formula; symmetry; case; method; result
rock-salt VC; -; -; MS1; "density of states within about 0.2 eV of the Fermi energy 0.536 states/eV per atom; mean Fermi speed 4.954 10⁵ m/s"
Ti4IrCo; P4/mmm, #123; sheared by +3.6% between the [100] and [001] axes; MGGAC; "density of states within about 0.2 eV of the Fermi energy 0.524 states/eV per atom; spin polarization near E_F 5.09 %"